First-principles data

GGA-PBEsol run on hexagonal Ca3 O3 Se4 Ta2 in P6_3 finished: atomic volume = 19.6 Å3/atom
HSE run on SrPbMo2O8 in I-4, on the lattice of CaPbMo2O8 finished: computed direct band gap = 4.423 eV, hole conductivity effective mass (directional harmonic mean) = 1.679 m₀